DFT results

formula	space group	functional	mixing energy relative to SbH₄Br and SbH₄I in the P4/nmm structure [meV per atom]
tetragonal Sb₂H₈IBr	No. 99	vdW-DF3-opt1	5.170